Pb2TiSnO6 in Pmm2 (+0.5% biaxial strain in the (010) plane) was studied in DFT-PBE, where its mean atomic volume equals 14 Å³/atom.